Simulation summary

P-6m2 TaN(10-10) on Pnnm OsP2(101), fit 2 by r²SCAN+rVV10 (remark: this method failed a lab check: work of separation) => work of separation W$_{sep}$ 2.60 J/m2
rhombohedral RbHoO$_2$(0001)/α-CaF$_2$(111) interface, coincidence cell 2 by r²SCAN+rVV10 => work of separation W$_{sep}$ 0.155 J/m2, minimum distance across the interface d$_{min}$ 3.23 Å, interface dipole Δ -0.174 eV
Fm-3m Pd(111) on P63/mcm Mn5Ge3(0001) by r²SCAN+rVV10 => work of separation W$_{sep}$ 3.72 J/m2, minimum distance across the interface d$_{min}$ 2.46 Å, Φ(film) − Φ(substrate) 0.891 eV
tetragonal Sn(100)/cubic LuS(100) interface by r²SCAN+rVV10 => work of separation W$_{sep}$ 1.39 J/m2, minimum distance across the interface d$_{min}$ 3.01 Å, Φ(film) − Φ(substrate) 1.59 eV
orthorhombic CaH$_2$(100)/cubic Ge(111) interface, coincidence cell 3 by r²SCAN+rVV10 => work of separation W$_{sep}$ 1.24 J/m2, minimum distance across the interface d$_{min}$ 1.57 Å, interface dipole Δ -1.16 eV
orthorhombic Ir$_2$Si(010)/hexagonal Ru(10$\bar{1}$1) interface, coincidence cell 2 by r²SCAN+rVV10 => work of separation W$_{sep}$ 5.45 J/m2, minimum distance across the interface d$_{min}$ 2.42 Å, Φ(film) − Φ(substrate) 0.185 eV
trigonal SrZn$_2$As$_2$(10$\bar{1}$1)/tetragonal AgAlS$_2$(110) interface by r²SCAN+rVV10 => work of separation W$_{sep}$ 0.604 J/m2, minimum distance across the interface d$_{min}$ 2.45 Å, interface dipole Δ -1.24 eV
cubic Si(111)/orthorhombic Ca$_3$VN$_3$(010) interface by r²SCAN+rVV10 => work of separation W$_{sep}$ 1.87 J/m2, minimum distance across the interface d$_{min}$ 1.80 Å, interface dipole Δ 3.02 eV
tetragonal BiOBr(001)/PbFCl-type NdSF(001) interface by r²SCAN+rVV10 => work of separation W$_{sep}$ 0.582 J/m2, minimum distance across the interface d$_{min}$ 3.20 Å, interface dipole Δ -0.497 eV
Pd(111) on LiYF4(101) (scheelite structure) by r²SCAN+rVV10 (remark: this method failed a lab check: a work of adhesion's change between two substrates) => work of separation W$_{sep}$ 0.500 J/m2, effective work of adhesion min(W$_{sep}$, 2γ_metal) 0.503 J/m2, θ$_c$ 137 deg
hexagonal NbSe$_2$(0001)/rhombohedral Sb$_2$Te$_2$Se(0001) interface by r²SCAN+rVV10 (remark: this method failed a lab check: work of separation) => work of separation W$_{sep}$ 0.323 J/m2
Fddd TiSi2(001) on Fm-3m Li3Sb(111) by r²SCAN+rVV10 (remark: this method failed a lab check: work of separation) => work of separation W$_{sep}$ 1.31 J/m2
rhombohedral Sb(0001)/hexagonal Ru(0001) interface by r²SCAN+rVV10 => work of separation W$_{sep}$ 2.16 J/m2, minimum distance across the interface d$_{min}$ 2.57 Å, Φ(film) − Φ(substrate) -1.10 eV
CuAu(101)/cuprite-structured Cu$_2$O(111) by r²SCAN+rVV10 (remark: this method failed a lab check: a work of adhesion's change between two substrates) => work of separation W$_{sep}$ 1.80 J/m2, effective work of adhesion min(W$_{sep}$, 2γ_metal) 1.80 J/m2
P4/mmm TiAlN2(001) [rock salt (100)] on R-3m B6As(10-11) by r²SCAN+rVV10 (remark: this method failed a lab check: work of separation) => work of separation W$_{sep}$ 2.31 J/m2
Fm-3m Ag(100) on F-43m HfPdSn(110), fit 2 by r²SCAN+rVV10 (remark: this method failed a lab check: work of separation) => work of separation W$_{sep}$ 2.33 J/m2
cubic ZnSe(110)/orthorhombic ScAlO$_3$(100) interface by r²SCAN+rVV10 => work of separation W$_{sep}$ 0.549 J/m2, minimum distance across the interface d$_{min}$ 1.98 Å, interface dipole Δ 0.808 eV
orthorhombic Rh$_2$O$_3$(001)/cubic MgTe$_2$(110) interface by r²SCAN+rVV10 => work of separation W$_{sep}$ 2.18 J/m2, minimum distance across the interface d$_{min}$ 1.96 Å, interface dipole Δ 1.19 eV
Fddd Ag2SO4(001) on Fddd Ag2SeO4(001) by r²SCAN+rVV10 => work of separation W$_{sep}$ 1.03 J/m2, minimum distance across the interface d$_{min}$ 2.33 Å, interface dipole Δ -0.153 eV
tetragonal Hf$_3$Ge$_2$(100)/rhombohedral MoB$_2$(10$\bar{1}$1) interface, coincidence cell 3 by r²SCAN+rVV10 => work of separation W$_{sep}$ 4.17 J/m2, minimum distance across the interface d$_{min}$ 2.17 Å, Φ(film) − Φ(substrate) -1.61 eV
R-3m NaInSe2(01-12) on P63/mmc GaS(0001) by r²SCAN+rVV10 => work of separation W$_{sep}$ 0.140 J/m2, minimum distance across the interface d$_{min}$ 3.44 Å, interface dipole Δ 0.0116 eV
trigonal InSiTe$_3$(0001)/trigonal TiS$_2$(0001) interface by r²SCAN+rVV10 => work of separation W$_{sep}$ 0.299 J/m2, minimum distance across the interface d$_{min}$ 3.49 Å, interface dipole Δ -0.959 eV
body-centered cubic Li(110)/CsCl-type HoRh(110) interface by r²SCAN+rVV10 => work of separation W$_{sep}$ 1.87 J/m2, minimum distance across the interface d$_{min}$ 2.75 Å, Φ(film) − Φ(substrate) -0.303 eV
body-centered cubic Ta(110)/tetragonal PdS(110) interface by r²SCAN+rVV10 (remark: this method failed a lab check: work of separation) => work of separation W$_{sep}$ 4.00 J/m2
CrB-type NiB(110)/orthorhombic LaRhO$_3$(001) interface by r²SCAN+rVV10 (remark: this method failed a lab check: work of separation) => work of separation W$_{sep}$ 2.61 J/m2
rhombohedral Bi(0001)/cubic Fe(111) interface by r²SCAN+rVV10 => work of separation W$_{sep}$ 1.92 J/m2, minimum distance across the interface d$_{min}$ 2.68 Å, Φ(film) − Φ(substrate) 0.501 eV
L12 ScRh$_3$(100)/tetragonal CuBSe$_2$(101) interface by r²SCAN+rVV10 (remark: this method failed a lab check: work of separation) => work of separation W$_{sep}$ 2.60 J/m2
P213 CoSi(100) on P-4m2 InGaAs2(100) [zincblende (110)] by r²SCAN+rVV10 (remark: this method failed a lab check: work of separation) => work of separation W$_{sep}$ 1.44 J/m2
Fe2P-type Pd$_2$Si(11$\bar{2}$1)/cubic ScPt$_3$(111) interface by r²SCAN+rVV10 => work of separation W$_{sep}$ 3.57 J/m2, minimum distance across the interface d$_{min}$ 2.31 Å, Φ(film) − Φ(substrate) 0.127 eV
hexagonal Zr$_5$Si$_3$(10$\bar{1}$0)/tetragonal MnIr(112) interface by r²SCAN+rVV10 => work of separation W$_{sep}$ 4.64 J/m2, minimum distance across the interface d$_{min}$ 2.34 Å, Φ(film) − Φ(substrate) -0.671 eV
cubic BaO(100)/orthorhombic CaCl$_2$(010) interface by r²SCAN+rVV10 => work of separation W$_{sep}$ 0.185 J/m2, minimum distance across the interface d$_{min}$ 3.34 Å, interface dipole Δ -0.208 eV
body-centered cubic Na(111)/hexagonal NiSb(10$\bar{1}$0) interface by r²SCAN+rVV10 => work of separation W$_{sep}$ 1.36 J/m2, minimum distance across the interface d$_{min}$ 2.78 Å, Φ(film) − Φ(substrate) -2.10 eV